| crystal | case | theory | Sc-Cl bond length (bond that breaks during the reaction) [Å] | scandium-chlorine bond order from Mayer analysis for the bond that the reaction breaks | Al-C bond length (bond that breaks during the reaction) [Å] | aluminum-carbon bond order from Mayer analysis for the bond that the reaction breaks | d(Sc–C) for the bond formed by the reaction [Å] | Mayer bond index of the Sc-C bond that the reaction creates |
|---|---|---|---|---|---|---|---|---|
| intermediate in the gas-phase ligand-exchange reaction Sc(CH3)2Cl + Al(CH3)3 → Sc(CH3)3 + Al(CH3)2Cl | spin singlet, original and newly formed bonds coexisting | ωB97X-D3(BJ) | 2.44 | 0.62 | 2.08 | 0.67 | 2.29 | 0.52 |